Calculated properties

With MACE-MPA-0 (machine-learned potential), we obtain for VS (I41md) an elastic constant C44 of 83.07 GPa, a Poisson's ratio (Hill average) of 0.266, a longitudinal speed of sound in a polycrystal of 7.275 km/s, a transverse speed of sound in a polycrystal of 4.105 km/s and an elastic Debye temperature of 578.3 K.
Calculations on Li2BaCrO4 (I-42m) with LC-ωPBE yield an elastic constant C44 of 24.32 GPa, a largest spin moment on one atom of 1.623 μB, a Poisson's ratio (Hill average) of 0.332, a longitudinal speed of sound in a polycrystal of 5.469 km/s, a transverse speed of sound in a polycrystal of 2.744 km/s and an elastic Debye temperature of 390.6 K.
With SevenNet-0 (machine-learned potential), we obtain for Fe2MnB2 (P4/mbm) (remark: doubtful: it relaxed to a cell whose proportions differ from the given one's by over 8%) an elastic constant C44 of 130.0 GPa, a Poisson's ratio (Hill average) of 0.309, a longitudinal speed of sound in a polycrystal of 7.233 km/s, a transverse speed of sound in a polycrystal of 3.801 km/s and an elastic Debye temperature of 618.1 K.
With MACE-MPA-0 (machine-learned potential), we obtain for Sc4Sb2BiP (P-3m1) an elastic constant C44 of 60.90 GPa, a Poisson's ratio (Hill average) of 0.257, a longitudinal speed of sound in a polycrystal of 4.651 km/s, a transverse speed of sound in a polycrystal of 2.660 km/s and an elastic Debye temperature of 304.2 K.
With PET-MAD-S 1.6 (machine-learned potential), we obtain for Pt2ZnAl2 (P-3m1) (P = 8 GPa) an elastic constant C44 of 80.64 GPa, a Poisson's ratio (Hill average) of 0.325, a longitudinal speed of sound in a polycrystal of 4.938 km/s, a transverse speed of sound in a polycrystal of 2.514 km/s and an elastic Debye temperature of 338.6 K.
Calculations on CaRu2BGe2 (P4/mmm) with PET-OMAD-S (machine-learned potential) yield an elastic constant C44 of 56.23 GPa, a Poisson's ratio (Hill average) of 0.237, a longitudinal speed of sound in a polycrystal of 6.033 km/s, a transverse speed of sound in a polycrystal of 3.542 km/s and an elastic Debye temperature of 468.9 K.
Calculations on Zn2GeTiP4 (I-4) with SevenNet-0 (machine-learned potential) yield an elastic constant C44 of 15.42 GPa, a Poisson's ratio (Hill average) of 0.402, a longitudinal speed of sound in a polycrystal of 4.676 km/s, a transverse speed of sound in a polycrystal of 1.893 km/s and an elastic Debye temperature of 230.5 K.
Calculations on Mn2Rh3Ge (P-3m1) with SevenNet-0 (machine-learned potential) yield an elastic constant C44 of 41.42 GPa, a Poisson's ratio (Hill average) of 0.386, a longitudinal speed of sound in a polycrystal of 4.878 km/s, a transverse speed of sound in a polycrystal of 2.101 km/s and an elastic Debye temperature of 292.7 K.
Experiment gives Ni (Fm-3m) a transverse speed of sound of 3 km/s (298 K). Experiment gives Ni (phase not stated) a Poisson's ratio of 0.31 (polycrystal, 298 K, wrought, value given for metal and its alloys), a longitudinal speed of sound of 6.04 km/s (bulk (plate) velocity) and a Debye temperature of 450 K (low temperature limit). Calculations on Ni (R-3m) with EAM (force field) yield an elastic constant C44 of 61.02 GPa, a Poisson's ratio (Hill average) of 0.296, a longitudinal speed of sound in a polycrystal of 5.470 km/s, a transverse speed of sound in a polycrystal of 2.942 km/s and an elastic Debye temperature of 440.4 K.
Calculations on Fe3Al2Ge (P-3m1) with PET-OMat-S (machine-learned potential) yield an elastic constant C44 of 77.62 GPa, a Poisson's ratio (Hill average) of 0.278, a longitudinal speed of sound in a polycrystal of 6.517 km/s, a transverse speed of sound in a polycrystal of 3.616 km/s and an elastic Debye temperature of 527.1 K.
Calculations on CaAl2P2 (R-3m) with PET-OMAD-S (machine-learned potential) yield an elastic constant C44 of 40.57 GPa, a Poisson's ratio (Hill average) of 0.230, a longitudinal speed of sound in a polycrystal of 7.178 km/s, a transverse speed of sound in a polycrystal of 4.251 km/s and an elastic Debye temperature of 508.6 K.
Calculations on IrCu7 (P-6m2) with SevenNet-0 (machine-learned potential) yield an elastic constant C44 of 11.32 GPa and a Poisson's ratio (Hill average) of 0.397.
Calculations on In2Al4N3As3 (P3m1) with PET-OMat-S (machine-learned potential) yield an elastic constant C44 of 29.04 GPa, a Poisson's ratio (Hill average) of 0.333, a longitudinal speed of sound in a polycrystal of 5.195 km/s, a transverse speed of sound in a polycrystal of 2.602 km/s and an elastic Debye temperature of 330.4 K.
Calculations on SbGaBr6 (R-3) with SevenNet-0 (machine-learned potential) yield an elastic constant C44 of 14.91 GPa, a Poisson's ratio (Hill average) of 0.163, a longitudinal speed of sound in a polycrystal of 2.524 km/s, a transverse speed of sound in a polycrystal of 1.602 km/s and an elastic Debye temperature of 165.0 K.
With PET-MAD-S 1.6 (machine-learned potential), we obtain for Zr3TaAl2C2 (P-3m1) an elastic constant C44 of 102.4 GPa, a Poisson's ratio (Hill average) of 0.203, a longitudinal speed of sound in a polycrystal of 6.298 km/s, a transverse speed of sound in a polycrystal of 3.846 km/s and an elastic Debye temperature of 496.1 K.
With PBEsol, we obtain for Mg2NiLi (Fm-3m) an elastic constant C44 of 45.68 GPa, a Poisson's ratio (Hill average) of 0.260, a longitudinal speed of sound in a polycrystal of 5.752 km/s, a transverse speed of sound in a polycrystal of 3.276 km/s and an elastic Debye temperature of 434.4 K.
With PET-OMat-S+D3(BJ) (machine-learned potential), we obtain for Hf2Sn3S4Se6 (P3m1) an elastic constant C44 of 6.78 GPa and a Poisson's ratio (Hill average) of 0.276.
Calculations on Mn4Ni (I4/m) with SevenNet-l3i5 (machine-learned potential) yield an elastic constant C44 of 142.5 GPa, a Poisson's ratio (Hill average) of 0.368, a longitudinal speed of sound in a polycrystal of 6.835 km/s, a transverse speed of sound in a polycrystal of 3.121 km/s and an elastic Debye temperature of 470.9 K.
Calculations on PtPd6Au (P4/mmm) with EAM (force field) yield an elastic constant C44 of 68.93 GPa and a Poisson's ratio (Hill average) of 0.379.
Calculations on CS2 (P42/mnm) with PET-MAD-S 1.6+D3(BJ) (machine-learned potential) (remark: doubtful: it relaxed to a cell whose proportions differ from the given one's by over 8%) yield an elastic constant C44 of 3.03 GPa and a Poisson's ratio (Hill average) of 0.225.
With MACE-MPA-0 (machine-learned potential), we obtain for Fe3Cu4 (R3) an elastic constant C44 of 39.88 GPa, a Poisson's ratio (Hill average) of 0.343, a longitudinal speed of sound in a polycrystal of 4.868 km/s, a transverse speed of sound in a polycrystal of 2.381 km/s and an elastic Debye temperature of 348.0 K.
With PET-OMat-S (machine-learned potential), we obtain for Co4In3Sn2Sb (P3m1) an elastic constant C44 of 61.72 GPa, a Poisson's ratio (Hill average) of 0.358, a longitudinal speed of sound in a polycrystal of 3.815 km/s, a transverse speed of sound in a polycrystal of 1.796 km/s and an elastic Debye temperature of 225.5 K.
With PBEsol, we obtain for K4Na2AsBi (P-6m2) an elastic constant C44 of 8.18 GPa, a Poisson's ratio (Hill average) of 0.245, a longitudinal speed of sound in a polycrystal of 3.118 km/s, a transverse speed of sound in a polycrystal of 1.812 km/s and an elastic Debye temperature of 182.7 K.
With rev-vdW-DF2, we obtain for Sb4Se3 (R-3m) an elastic constant C44 of 32.55 GPa and a Poisson's ratio (Hill average) of 0.264.
With PET-OMat-S (machine-learned potential), we obtain for ordered Mg0.25Hg0.5Zn0.25Te (R3m) an elastic constant C44 of 12.07 GPa, a Poisson's ratio (Hill average) of 0.325, a longitudinal speed of sound in a polycrystal of 2.978 km/s, a transverse speed of sound in a polycrystal of 1.518 km/s and an elastic Debye temperature of 155.7 K.
With PET-OMat-S (machine-learned potential), we obtain for ZnMn2TiO6 (R3) an elastic constant C44 of 43.51 GPa, a Poisson's ratio (Hill average) of 0.306, a longitudinal speed of sound in a polycrystal of 6.718 km/s, a transverse speed of sound in a polycrystal of 3.552 km/s and an elastic Debye temperature of 535.1 K.
Calculations on Pb2HgSTe2 (I4/mmm) with SevenNet-0 (machine-learned potential) yield an elastic constant C44 of 2.59 GPa and a Poisson's ratio (Hill average) of 0.293.
Calculations on Ga2BAs2Sb (P3m1) with r2SCAN yield an elastic constant C44 of 41.15 GPa, a Poisson's ratio (Hill average) of 0.233, a Vickers hardness (empirical estimate) of 7.427 GPa, a longitudinal speed of sound in a polycrystal of 5.090 km/s, a transverse speed of sound in a polycrystal of 3.004 km/s and an elastic Debye temperature of 356.8 K.
With SevenNet-0 (machine-learned potential), we obtain for ordered CdSe0.8Te0.2 (R3m) an elastic constant C44 of 10.33 GPa, a Poisson's ratio (Hill average) of 0.371, a longitudinal speed of sound in a polycrystal of 3.266 km/s, a transverse speed of sound in a polycrystal of 1.479 km/s and an elastic Debye temperature of 157.8 K.
Calculations on Ir2CdGa (Fm-3m) with PBEsol yield an elastic constant C44 of 75.84 GPa, a Poisson's ratio (Hill average) of 0.364, a longitudinal speed of sound in a polycrystal of 4.458 km/s, a transverse speed of sound in a polycrystal of 2.058 km/s and an elastic Debye temperature of 280.3 K.
With PET-MAD-S 1.6 (machine-learned potential), we obtain for MgCu2F8 (I422) an elastic constant C44 of 24.59 GPa and a Poisson's ratio (Hill average) of 0.330.
Calculations on BaCaPt (P4/nmm) with PBEsol yield an elastic constant C44 of 11.51 GPa, a Poisson's ratio (Hill average) of 0.339, a longitudinal speed of sound in a polycrystal of 2.856 km/s, a transverse speed of sound in a polycrystal of 1.409 km/s and an elastic Debye temperature of 151.8 K.